Q: What does r2SCAN meta-GGA give for nickel digermanide (space group #64)?
A: The 400–700 nm absorption cross section per volume of a sphere in water in the small-particle limit is 10 μm²/μm³ and the 700–1350 nm absorption cross section per volume of a sphere in water in the small-particle limit is 4.9 μm²/μm³.